DFT results

Co2P3O10 (P-1), (01-1) surface, ending in O over Co2O3, from the bulk band edges by r2SCAN+U -> E_vac − E_VBM 7.00 eV
trirutile LiFe2F6(110) (P42nm, No. 102), 3 F termination above Li2Fe4F6, from the bulk band edges by r2SCAN+U -> E_vac − E_VBM 6.06 eV
CaAlF5 (P21/c), (011) surface, ending in half a plane of F over F, from the bulk band edges by r²SCAN -> E_vac − E_VBM 9.78 eV
CuMg2GaS4(110) (I-42m, No. 121), Mg2S2 termination above CuGaS2, from the bulk band edges by r²SCAN -> E_vac − E_VBM 5.39 eV